Crystal	Space group	Theory	Result
cubic NiPdAl2	Fm-3m, no. 225	r2SCAN	computed band gap 0.00 eV
hexagonal SrMoN2	P6_3/mmc, no. 194	r2SCAN	formation energy -0.78 eV/atom